1. RbN3 in P4/mmm, No. 123, under 12 GPa pressure: DFT-LDA (remark: doubtful) direction-averaged hole mass mh (harmonic mean) 1.472 m0
2. SnGaSrH in P3m1, No. 156: DFT (PBEsol) shear modulus (VRH average) 33.88 GPa, Young's modulus (Voigt–Reuss–Hill average) 80.95 GPa, stiffness matrix element C11 117.7 GPa, stiffness matrix element C12 29.60 GPa, stiffness matrix element C13 20.20 GPa
3. α-ThSi2-type CaSi2: WC (remark: doubtful: it includes the strain energy of another functional's geometry) E_f -0.42 eV atom⁻¹ [measured: CaSi2 (R-3m): formation enthalpy = -151.04 kJ/mol, or -0.52181 eV/atom]
4. rocksalt ZnO in Fm-3m, No. 225, under 3 GPa pressure: PET-OMAD-S (machine-learned potential) shear modulus (VRH average) 77.03 GPa, Young's modulus (Voigt–Reuss–Hill average) 205.0 GPa, stiffness matrix element C11 278.9 GPa, stiffness matrix element C12 162.9 GPa, stiffness matrix element C44 93.17 GPa, VRH Poisson's ratio 0.331 [measured: ZnO (wurtzite, P63mc) at ambient pressure: Young's modulus = 124 GPa, Poisson's ratio = 0.353 (Voigt average from measured single-crystal stiffnesses); ZnO (zincite, P63mc) at ambient pressure: shear modulus = 46.8 GPa (298 K, isotropic average)]